First-principles data

1. B at the Σ13(431)[-111] symmetric tilt GB in bcc Mo, interstitial, 3.95 solute atoms per nm²: DFT-r2SCAN (remark: the solute changed the boundary's structure) nearest-neighbour B–Mo spacing (minimum) 2.27 angstrom, min. B-B interatomic distance, d_min 2.73 angstrom, Bader partial charge on the B solute -0.88 e, expansion normal to the boundary relative to the clean boundary 0.16 angstrom